{"formula": "o-HfO₂", "sg": "No. 29", "case": "Pd on the Hf site", "xc": "r²SCAN with HSE06 band edges", "lowest stable charge [e]": -4}
{"formula": "N on O's site in amorphous In-Ga-Zn oxide (In:Ga:Zn = 1:4:1)", "case": "at an O site originally bonded to Zn at 1.96 Å, Zn at 1.98 Å, Ga at 2.02 Å, In at 2.17 Å, Fermi level at the conduction band minimum, against ½N2 and ½O2", "xc": "HSE06 (relaxed in HSE06)", "remark": "a learned potential made the glass; not checked against measurements, and a related check on crystals missed; one site in one model; includes a lasting rearrangement of the glass", "formation energy (charge +1) [eV]": 5.52}
{"formula": "(314) boundary between twin-related β-Sn grains", "xc": "r²SCAN", "remark": "not checked against measurements; r2SCAN puts another bulk phase lower; a lower structure may exist; may depend on the cell's size", "work of separation to the crystal's plain, relaxed faces [J/m²]": 0.68}
{"formula": "heavily Si-doped ZnO (P6₃mc) at a doping level of 5.9×10²⁰ cm⁻³ (1.39% of Zn replaced)", "case": "periodic array of neutral dopants, at the undoped r2SCAN lattice, no spin-orbit coupling", "xc": "TASK on r²SCAN geometries", "remark": "not checked against measurements", "shift of the valence band edge on doping (aligned at the host's cores) [eV]": -0.011, "spectral weight kept by the valence band edge [%]": 92, "share of the valence band edge on Si [%]": 0.0, "shift of the conduction band edge on doping (aligned at the host's cores) [eV]": -0.105, "spectral weight kept by the conduction band edge [%]": 98, "share of the conduction band edge on Si [%]": 0.5}
{"formula": "aqueous-phase reaction between Si(NH₂)(NHSiH₃)₃ and H₂SO₄ giving Si(NHSiH₃)₃(OS(O)₂(OH)) and NH₃", "case": "undissociated molecules at 1 mol/L in pure water, no explicit solvent", "xc": "DLPNO-CCSD(T)/CBS//B3LYP-D4 plus ωB97M-V/SMD solvation", "remark": "checked against only a few measurements", "Gibbs energy of reaction at 25 °C [kJ/mol]": -78.2}
{"formula": "monoclinic P21/c ZrO₂ with 12.5% cation-site Yb doping and 3.12% of O sites vacant for charge compensation", "case": "stress-free, one quasi-random Zr28Yb4O62 cell", "xc": "r²SCAN+rVV10", "effective coordination number of Yb": 6.5, "mean bond length of Yb [Å]": 2.233, "effective coordination number of Zr": 6.5, "mean bond length of Zr [Å]": 2.136, "effective coordination number of O": 3.4, "mean bond length of O [Å]": 2.146}
{"formula": "rutile GeO₂", "sg": "No. 136", "case": "Cu on the Ge site, charge -1, spin 1, about D2h symmetry, nucleus: O with 3 Ge at 1.89 Å, 4.35 Å from the atom with the most spin, mean of 2 alike", "xc": "DD-PBE0 on HSE06 geometries", "isotropic ¹⁷O hyperfine coupling a [MHz]": -3.88, "axial ¹⁷O hyperfine coupling b (A∥ = a + 2b) [MHz]": -1.25, "quadrupole coupling eQVzz/h of ¹⁷O [MHz]": 7.99, "net spin on the atom (in its Voronoi cell) [electrons]": 0.012}
{"formula": "cleavage of the Si–O bond by H₃PO₄ in water for the SiF₃-OGe(OH)₃ cluster model of oxidized SiGe", "case": "3 further explicit waters, etchant at 1 mol/L, associative path", "xc": "PBE0-D3(BJ)/SMD//B3LYP-D4", "remark": "this method missed its lab check", "Gibbs energy of the fourth intermediate relative to the separated reactants (adduct, 25 °C) [kJ/mol]": 30.3, "Gibbs energy of the fifth transition state relative to the separated reactants (Si-O breaks, 25 °C) [kJ/mol]": 35.6, "Gibbs energy of the product complex relative to the separated reactants (25 °C) [kJ/mol]": 21.0}
{"formula": "H-covered GaN(0001), strained by −1.5% in its plane", "case": "reaction H* + H* → H2(g) (recombinative desorption) at two neighbouring top atoms (Ga-H and Ga-H), H on three top atoms in four, 1.02 nm² cell", "xc": "transition-state theory on r²SCAN+rVV10", "remark": "this method missed its lab check on barriers", "log10 of the rate constant of crossing the barrier in s⁻¹ (700 °C)": 1.1, "log10 of the rate constant of crossing the barrier in s⁻¹ (900 °C)": 3.4, "log10 of the rate constant of crossing the barrier in s⁻¹ (1100 °C)": 5.0}
{"formula": "β-SiC", "case": "B on the C site, 3C polytype, charge +1, spin 1, about C3v symmetry, nucleus: Si with 3 C at 1.86 to 1.88 Å and 1 B at 2.02 Å, 2.02 Å from the atom with the most spin, mean of 3 alike", "xc": "DD-PBE0 on HSE06 geometries", "remark": "the ground state is unsure; the isotropic part lacks core polarization", "isotropic ²⁹Si hyperfine coupling a [MHz]": 2.53, "axial ²⁹Si hyperfine coupling b (A∥ = a + 2b) [MHz]": -9.19}
{"formula": "alpha-GeTe", "sg": "R3m", "case": "interstitial Mn", "xc": "r²SCAN+rVV10", "remark": "a lower state may be missing", "unpaired electrons (charge +2)": 5, "unpaired electrons (charge +1)": 4, "local moment on the Mn atom (charge +2, in its PAW sphere) [μB]": 4.07, "local moment on the Mn atom (charge +1, in its PAW sphere) [μB]": 3.82}
{"formula": "gas-phase dissociative electron attachment e⁻ + SiF3(NMe2) → SiF3 + NMe2⁻", "xc": "r²SCAN-D4//ωB97X-D3(BJ)", "remark": "not checked against measurements", "thermochemical threshold energy at 0 K [eV]": 3.77}
{"formula": "amorphous SiCN:H dielectric whose H atomic fraction is 39% (represented by Si₃₆N₂₂C₂₈H₅₄)", "case": "reaction Si-H + CH3OH → Si-OCH3 + H2 of one molecule with one Si-H bond, at one 1.49 Å bond picked for a low transition state, with the attacked Si bonded to 1 H, 2 N and 1 C, and the leaving H to 1 Si, before the molecule comes", "xc": "r²SCAN+rVV10", "remark": "the glass is a bond-switching model", "Bader charge of the attacked Si [e]": 2.89, "Bader charge of the leaving H [e]": -0.69}
{"formula": "the gas-phase ligand exchange Ir(acac)(cod) + SiH2Cl2 → Ir(cod)Cl + SiH2ClOC(CH3)(CHC(CH3)(O))", "case": "acac: acetylacetonate, cod: 1,5-cyclooctadiene", "xc": "transition-state theory with Eckart tunneling on PBE0-D3(BJ)//ωB97X-D3(BJ)", "remark": "not checked against measurements", "log10 of the rate constant in cm³ molecule⁻¹ s⁻¹ (100 °C, high-pressure limit)": -24.7, "log10 of the rate constant in cm³ molecule⁻¹ s⁻¹ (200 °C, high-pressure limit)": -22.8, "log10 of the rate constant in cm³ molecule⁻¹ s⁻¹ (300 °C, high-pressure limit)": -21.6, "log10 of the rate constant in cm³ molecule⁻¹ s⁻¹ (400 °C, high-pressure limit)": -20.7}
{"formula": "SrGaSn", "sg": "No. 194", "case": "r2SCAN structure", "xc": "r²SCAN+SOC", "ballistic conductance per area (across the (0001) plane) [×10¹⁵ S/m²]": 0.138, "ballistic conductance per area (across the (10-10) plane) [×10¹⁵ S/m²]": 0.0878, "ballistic conductance per area (across the (11-20) plane) [×10¹⁵ S/m²]": 0.0873, "ballistic conductance per area (across the (10-11) plane) [×10¹⁵ S/m²]": 0.0922}
{"formula": "an isolated pair of neutral Li atoms", "case": "lowest electronic state found, relative to the separate atoms", "xc": "scalar-relativistic r²SCAN", "remark": "not checked against measurements", "interaction energy (0.6 Å apart) [eV]": 29.18, "interaction energy (0.7 Å apart) [eV]": 18.40, "interaction energy (0.8 Å apart) [eV]": 12.21, "interaction energy (0.9 Å apart) [eV]": 8.568, "interaction energy (1 Å apart) [eV]": 6.339, "interaction energy (1.1 Å apart) [eV]": 4.900}
{"formula": "Ga-Zn-O in the amorphous phase (Ga:Zn at. ratio 1:1)", "case": "O vacancy (charge +1; the missing O was bonded to 2 Ga and 1 Zn; nearest metals Ga at 1.6 Å, Ga at 1.8 Å, Zn at 2.5 Å, Ga at 3.0 Å and Zn at 3.3 Å)", "xc": "LAK on r²SCAN geometries", "remark": "not checked against measurements; a learned potential made the glass; this form is never the stable one in HSE06", "standard deviation of the whole ESR pattern from In, Ga and H hyperfine splittings [mT]": 87.9, "standard deviation of the whole ESR pattern from In, Ga and H hyperfine splittings (without the nucleus that adds most) [mT]": 14.9, "participation ratio of the spin (as a share of a cell of about 160 atoms)": 0.041}
{"formula": "GaAs", "sg": "No. 216", "case": "under a constant hydrostatic tension of 2 GPa, in tension along [100], other stresses relaxed, stress and strain counted from the hydrostatic state", "xc": "r²SCAN", "transverse strain (along [010], at 1% tensile strain) [%]": -0.3, "transverse strain (along [010], at 2.5% tensile strain) [%]": -0.7, "transverse strain (along [010], at 5% tensile strain) [%]": -1.2, "transverse strain (along [010], at 7.5% tensile strain) [%]": -1.7, "transverse strain (along [010], at 10% tensile strain) [%]": -2.1, "transverse strain (along [010], at 12.5% tensile strain) [%]": -2.5}
{"formula": "TiN(100) (clean surface)", "case": "tricarbonyl(1,3-cyclohexadiene)ruthenium adsorbed on a full inhibitor layer of bis(dimethylamino)dimethylsilane (bound by SiMe2(NMe2)2 → SiC4H12N* + C2H6N*; 1.1 per nm²), 1.78 nm² cell", "xc": "transition-state theory on r²SCAN+rVV10", "remark": "not checked against measurements; with estimated vibrations", "Arrhenius activation energy of molecular desorption (250 °C) [eV]": 0.99, "log10 of the prefactor of molecular desorption in s⁻¹ (250 °C)": 19.8, "log10 of the rate constant of molecular desorption in s⁻¹ (150 °C)": 8.0, "log10 of the rate constant of molecular desorption in s⁻¹ (250 °C)": 10.2, "log10 of the rate constant of molecular desorption in s⁻¹ (350 °C)": 11.8}
{"formula": "amorphous In-Ga-Zn oxide (In:Ga:Zn = 2:3:1)", "case": "O atom (bonded to 2 In and 1 Ga; 3.68 Å from the defect) at an O vacancy (charge 0; the missing O was bonded to 2 In, 1 Ga and 1 Zn; nearest metals Ga at 1.6 Å, In at 1.7 Å, Zn at 2.1 Å, In at 2.5 Å and In at 3.5 Å)", "xc": "r²SCAN", "remark": "such values missed their lab check; a learned potential made the glass", "quadrupole coupling C_Q of ¹⁷O [MHz]": 5.76, "field-gradient asymmetry η": 0.43}
{"formula": "aqueous WO₂(OH)-OWO₂OH + OH⁻ reaction (W–O cleavage, WO₃ cluster model)", "case": "2 further explicit waters, etchant at 1 mol/L, hydrolysis", "xc": "LC-ωPBE-D3(BJ)/SMD//B3LYP-D4", "remark": "this method missed its lab check; the metal has fewer neighbors than in many solids, so may react far more easily than its film; the metal may hold too few waters; ωB97M-V's barriers on metals are below measured ones; forms with a further bridge, which can be much lower, were left out", "Gibbs energy barrier at 25 °C (largest rise from the reactants or any minimum reached first) [kJ/mol]": 15.6, "log10 of the Eyring rate per bond in s⁻¹ (25 °C, 1 mol/L of etchant)": 10.1}
{"formula": "2H-AlN", "case": "W on the Al site, charge +1, 2 unpaired electrons, no free-carrier scattering, averaged over directions", "xc": "PBEsol (partly with r²SCAN force constants) + T-matrix and Boltzmann transport", "remark": "the same calculation in r2SCAN missed its lab check on dopants that give free carriers; the defect's scattering is probably a little low; leaves out scattering by the defect's spin or reorientation", "lattice thermal conductivity at 300 K (1e17 defects/cm³) [W/(m K)]": 309, "lattice thermal conductivity at 300 K (1e18 defects/cm³) [W/(m K)]": 289, "lattice thermal conductivity at 300 K (1e19 defects/cm³) [W/(m K)]": 218, "lattice thermal conductivity at 300 K (1e20 defects/cm³) [W/(m K)]": 97.1, "lattice thermal conductivity at 300 K (1e21 defects/cm³) [W/(m K)]": 24.3}
{"formula": "substitutional magnesium (Mg_Ga) with additional hydrogen near the a-Al₂O₃/a-InGaZnO₄ heterointerface", "case": "2.3 Å into the amorphous InGaZnO4 from interface 1", "xc": "r²SCAN", "remark": "one site in one model; one charge is only metastable; includes a wider rearrangement of the stack; the same calculation in HSE06 missed its lab check", "transition level above valence band of amorphous InGaZnO4 (+1/0) [eV]": -0.26}
{"formula": "Mo", "sg": "No. 229", "case": "S at a substitutional site", "xc": "r²SCAN", "relaxation volume (216-site supercell) [Å³]": -2.9, "distance from the defect atom to the nearest Mo atom [Å]": 2.58, "displacement of the S defect atom from the center of its site [Å]": 0.22, "Bader charge of the S defect atom [e]": -1.05}